Stillinger-Weber (force field) gives Hg3S2Se in P31m a shear modulus (Hill average) of 22.25 GPa, a Young's modulus (Hill average) of 59.65 GPa, an elastic constant C11 of 93.79 GPa, an elastic constant C12 of 49.04 GPa, an elastic constant C13 of 44.30 GPa and an elastic constant C33 of 98.16 GPa. PET-OMat-S (machine-learned potential) predicts that orthorhombic Cu3 Rh6 Si1 Sn2 in Immm, orthorhombic has a shear modulus (Hill average) of 66.46 GPa, a Young's modulus (Hill average) of 178.2 GPa, a highest zone-centre vibration of the computed cell of 308.1 cm⁻¹, an energy of mixing from Rh2CuSi and Rh2CuSn in the Fm-3m structure of -4.130 meV/atom, a Poisson's ratio (Hill average) of 0.341 and a longitudinal speed of sound in a polycrystal of 5.137 km/s. EAM (force field) predicts that orthorhombic Ag1 Cu1 Pt4 Ti4 in Pmm2, orthorhombic has a shear modulus (Hill average) of 38.75 GPa, a Young's modulus (Hill average) of 106.9 GPa, a highest zone-centre vibration of the computed cell of 264.1 cm⁻¹, a Poisson's ratio (Hill average) of 0.380, a longitudinal speed of sound in a polycrystal of 4.076 km/s and a transverse speed of sound in a polycrystal of 1.795 km/s. SevenNet-l3i5 (machine-learned potential) predicts that tetragonal Cu2 Pd1 Sc2 in I4/mmm, tetragonal has a shear modulus (Hill average) of 25.87 GPa, a Young's modulus (Hill average) of 72.17 GPa, an elastic constant C11 of 142.7 GPa, an elastic constant C12 of 99.11 GPa, an elastic constant C13 of 102.6 GPa and an elastic constant C33 of 135.9 GPa. PET-MAD-S 1.6 (machine-learned potential) gives trigonal C1 Ti1 V1 in P-3m1, trigonal (2 + 2 superlattice) a shear modulus (Hill average) of 59.52 GPa, a Young's modulus (Hill average) of 158.9 GPa, an elastic constant C11 of 353.9 GPa, an elastic constant C12 of 66.91 GPa, an elastic constant C13 of 60.32 GPa and an elastic constant C33 of 357.8 GPa. SevenNet-0 (machine-learned potential) predicts that Sc3Ti3Ru2Al4 in I4/mmm has a shear modulus (Hill average) of 23.51 GPa, a Young's modulus (Hill average) of 65.70 GPa, a highest zone-centre vibration of the computed cell of 253.2 cm⁻¹, an energy of mixing from Sc3RuAl2 and Ti3RuAl2 in the P4/mmm structure of 4.081 meV/atom, a Poisson's ratio (Hill average) of 0.397 and a longitudinal speed of sound in a polycrystal of 5.385 km/s. PET-OMat-S (machine-learned potential) predicts that Hf3Bi2 in R-3m has a shear modulus (Hill average) of 38.24 GPa, a Young's modulus (Hill average) of 98.67 GPa, an elastic constant C11 of 131.2 GPa, an elastic constant C12 of 55.74 GPa, an elastic constant C13 of 52.96 GPa and an elastic constant C33 of 120.9 GPa. DFT (PBEsol) predicts that monoclinic Ba2 Ge1 O6 Pb1 in P21, monoclinic has a shear modulus (Hill average) of 25.26 GPa, a Young's modulus (Hill average) of 65.86 GPa, a Poisson's ratio (Hill average) of 0.303, a longitudinal speed of sound in a polycrystal of 3.862 km/s and a transverse speed of sound in a polycrystal of 2.051 km/s. PET-OMAD-S (machine-learned potential) gives RbSrBiBr6 in P312 a shear modulus (Hill average) of 3.58 GPa, a Young's modulus (Hill average) of 9.60 GPa, an elastic constant C11 of 20.38 GPa, an elastic constant C12 of 12.76 GPa, an elastic constant C13 of 6.93 GPa and an elastic constant C33 of 8.80 GPa. optPBE-vdW predicts that tetragonal P1 Rb1 Zn1 in P4/nmm, tetragonal has a shear modulus (Hill average) of 13.53 GPa, a Young's modulus (Hill average) of 34.68 GPa, an elastic constant C11 of 61.23 GPa, an elastic constant C12 of 21.50 GPa, an elastic constant C13 of 14.89 GPa and an elastic constant C33 of 30.17 GPa. PET-OMat-S (machine-learned potential) gives tetragonal Au3 Rh1 Ta4 in I4/mmm, tetragonal a shear modulus (Hill average) of 82.83 GPa, a Young's modulus (Hill average) of 218.4 GPa, a highest zone-centre vibration of the computed cell of 179.8 cm⁻¹, an energy of mixing from TaRh and TaAu in the P4/mmm structure of -6.683 meV/atom, a Poisson's ratio (Hill average) of 0.318 and a longitudinal speed of sound in a polycrystal of 4.246 km/s. PET-OMAD-S (machine-learned potential) gives cubic Cu1 Ga1 Rh1 Ti1 in F-43m, cubic a shear modulus (Hill average) of 30.66 GPa, a Young's modulus (Hill average) of 86.70 GPa, an elastic constant C11 of 242.7 GPa, an elastic constant C12 of 95.92 GPa, an elastic constant C13 of 163.6 GPa and an elastic constant C33 of 176.3 GPa. MACE-MPA-0 (machine-learned potential) predicts that cubic ordered Mg0.75Zn0.25Se in P-43m, cubic has a shear modulus (Hill average) of 19.46 GPa, a Young's modulus (Hill average) of 51.56 GPa, an elastic constant C11 of 64.22 GPa, an elastic constant C12 of 41.47 GPa, an elastic constant C44 of 27.89 GPa and a Poisson's ratio (Hill average) of 0.325. PET-OMAD-S (machine-learned potential) predicts that tetragonal Ca1 F4 Hg1 in P4/mmm, tetragonal has a shear modulus (Hill average) of 13.70 GPa, a Young's modulus (Hill average) of 39.06 GPa, a highest zone-centre vibration of the computed cell of 367.4 cm⁻¹, a Poisson's ratio (Hill average) of 0.426, a longitudinal speed of sound in a polycrystal of 4.082 km/s and a transverse speed of sound in a polycrystal of 1.465 km/s. DFT (PBEsol) predicts that vacancy-ordered double perovskite Cs2TeI6 has a shear modulus (Hill average) of 6.00 GPa, a Young's modulus (Hill average) of 15.37 GPa, an elastic constant C11 of 17.31 GPa, an elastic constant C12 of 8.95 GPa, an elastic constant C44 of 7.63 GPa and a Poisson's ratio (Hill average) of 0.282. PET-MAD-S 1.6+D3(BJ) (machine-learned potential) gives Sr3Ga2O6 in I4/mmm a shear modulus (Hill average) of 62.11 GPa, a Young's modulus (Hill average) of 159.8 GPa, an elastic constant C11 of 186.7 GPa, an elastic constant C12 of 136.7 GPa, an elastic constant C13 of 64.60 GPa and an elastic constant C33 of 222.2 GPa. DFT (PBEsol) predicts that monoclinic ordered InSb0.6As0.4 in C2, monoclinic has a shear modulus (Hill average) of 22.41 GPa, a Young's modulus (Hill average) of 58.07 GPa, a Poisson's ratio (Hill average) of 0.296, a Vickers hardness (empirical estimate) of 3.384 GPa, a longitudinal speed of sound in a polycrystal of 3.691 km/s and a transverse speed of sound in a polycrystal of 1.988 km/s. DFT (r2SCAN) predicts that tetragonal C1 Si6 Sn1 in P-42m, tetragonal has a shear modulus (Hill average) of 62.63 GPa, a Young's modulus (Hill average) of 155.3 GPa, an elastic constant C11 of 167.4 GPa, an elastic constant C12 of 70.21 GPa, an elastic constant C13 of 66.10 GPa and an elastic constant C33 of 155.8 GPa. PET-MAD-S 1.6 (machine-learned potential) gives hexagonal C2 Cu1 Li1 V4 in P-6m2, hexagonal a shear modulus (Hill average) of 50.66 GPa, a Young's modulus (Hill average) of 132.8 GPa, an elastic constant C11 of 270.1 GPa, an elastic constant C12 of 82.11 GPa, an elastic constant C13 of 52.07 GPa and an elastic constant C33 of 172.7 GPa. PET-MAD-S 1.6 (machine-learned potential) gives tetragonal Cd1 Sc1 Zn1 Zr1 in I4/mmm, tetragonal a shear modulus (Hill average) of 27.27 GPa, a Young's modulus (Hill average) of 73.66 GPa, an elastic constant C11 of 131.9 GPa, an elastic constant C12 of 37.80 GPa, an elastic constant C13 of 77.90 GPa and an elastic constant C33 of 88.41 GPa. MACE-MPA-0 (machine-learned potential) predicts that monoclinic Ge1 Mg3 O8 Zn3 in C2/m, monoclinic has a shear modulus (Hill average) of 69.42 GPa, a Young's modulus (Hill average) of 178.2 GPa, a highest zone-centre vibration of the computed cell of 555.2 cm⁻¹, an energy of mixing from Mg6GeO8 and Zn6GeO8 in the Fm-3m structure of -4.741 meV/atom, a Poisson's ratio (Hill average) of 0.283 and a longitudinal speed of sound in a polycrystal of 6.817 km/s. PET-OMat-S (machine-learned potential) predicts that tetragonal Al1 In1 Ir6 V4 in I4/mmm, tetragonal has a shear modulus (Hill average) of 101.3 GPa, a Young's modulus (Hill average) of 265.1 GPa, a highest zone-centre vibration of the computed cell of 296.5 cm⁻¹, a Poisson's ratio (Hill average) of 0.308, a longitudinal speed of sound in a polycrystal of 5.055 km/s and a transverse speed of sound in a polycrystal of 2.662 km/s. PET-OMat-S (machine-learned potential) predicts that tetragonal Al1 Au1 Pd2 in P4/mmm, tetragonal has a shear modulus (Hill average) of 46.46 GPa, a Young's modulus (Hill average) of 126.0 GPa, an elastic constant C11 of 191.9 GPa, an elastic constant C12 of 115.1 GPa, an elastic constant C13 of 126.6 GPa and an elastic constant C33 of 192.3 GPa. DFT (PBEsol) gives tetragonal C1 Cd1 N2 in I-42d, tetragonal a shear modulus (Hill average) of 11.89 GPa, a Young's modulus (Hill average) of 33.11 GPa, an elastic constant C11 of 50.64 GPa, an elastic constant C12 of 37.40 GPa and an elastic constant C13 of 65.18 GPa.